Computed values

SrLaIr4 in F-43m by PBEsol+U -> volume 18.6 Å³/atom
FrRbKH3 in C2/m by DFT-PBEsol -> bulk modulus 12 GPa
Ag4TiTe4 in I-42m by PBEsol+DMFT -> largest lasting moment of a d shell in the paramagnet 0.027 μB, largest instantaneous moment of a d shell 1.615 μB
Si in C2/m, +2% uniaxial strain along [100] by PET-OMat-S (machine-learned potential) -> energy relative to the unstrained cell 3.126 meV/atom, uniaxial stress, positive in tension 2.372 GPa